1. α-cristobalite SiO2(101) slab with single (Q3) silanols at a coverage of 4.9 nm⁻², O atom (in C6H17N2OZr; bonded to H and Zr; accepting an H bond from O) of the adsorbed product of the step O-Zr(NEtMe)3* + H2O → O-Zr(NEtMe)2(OH)* + HNEtMe (earlier: Zr(NEtMe)4 binds at O-H and loses NEtMe as HNEtMe), coverage = 0.61/nm2: r²SCAN on r²SCAN+rVV10 geometries (remark: the product may have lower forms) Bader charge of O (ground state) -1.30 e, Bader charge of O (with the core hole, counting its charge) -0.79 e, adsorbate's gain of Bader electrons with the core hole (which overstates the charge transfer) 0.13